Computed values

Scandium on a hafnium site at an I2-type (0001) stacking fault in Hf (No. 194) was studied in RPBE on r²SCAN geometries (remark: not checked against measurements), where its ΔE_seg (site adjacent to the fault plane, nearest position, negative = segregation favored) equals 0.102 eV and its segregation energy at the lowest-energy site near the fault (negative = bound) equals 0.033 eV.